With r²SCAN+rVV10, we obtain for KRuH2Cl8 [P-1] a mean atomic spin moment of ruthenium including its induced spin density of 3 μB.

With r²SCAN shifted to the HSE06 gap with spin–orbit coupling, we obtain for Ba2MgUS6 [P21/c] a refractive index extrapolated to infinite wavelength of 2.50, an ε∞ of 6.26, a refractive index at a wavelength of 589 nm of 2.89, a Δn (long-wavelength limit) of 0.015, a double refraction for 589 nm light of 0.072 and a direct absorption onset at α = 1 μm⁻¹ of 1.96 eV.